DFT results

| compound | symmetry | system | method | remark | oxygen-17 hyperfine interaction tensor eigenvalue closest to zero [MHz] | principal component of A(¹⁷O) with the second-largest magnitude [MHz] | ¹⁷O A-tensor eigenvalue of largest magnitude [MHz] | core-polarization contribution to the ¹⁷O isotropic hyperfine coupling constant [MHz] |
|---|---|---|---|---|---|---|---|---|
| low quartz (silica) | - | phosphorus–phosphorus complex (P_Si–P_Si), charge +1, spin 1/2, about C1 symmetry, nucleus: O with 2 P at 1.50 to 1.93 Å, 1.93 Å from the atom with the most spin | HSE06 | this charge is never the stable one | -182 | -183 | -256 | 17.2 |
| monoclinic hafnium oxide | P21/c, No. 14 | ruthenium dopant on a hafnium site, charge +1, spin 3/2, about C1 symmetry, nucleus: O with 3 Hf at 2.06 to 2.12 Å, 2.76 Å from the atom with the most spin | HSE06 | - | -1.02 | -1.05 | -6.76 | 1.25 |
| InGaZnO4 | P2/m | Al on Zn's site next to a vacancy of In, Ga and Zn ordered in rows, charge -1, spin 1/2, on the In site with 6 O at a mean 2.19 Å, about Cs symmetry, nucleus: O with 1 Zn at 2.02 Å and 2 In at 2.22 to 2.23 Å, with the most spin | HSE06 | - | 81.9 | 82.9 | -317 | 115 |
| HfZrO4 | Pc | Ge on Hf's site, polar orthorhombic phase, Hf and Zr in alternate (001) planes, charge +1, spin 1/2, about C1 symmetry, nucleus: O with 1 Ge at 1.89 Å, 1 Zr at 2.39 Å and 1 Hf at 2.60 Å, with the most spin | HSE06 | - | 62.7 | 64.5 | -263 | 94.2 |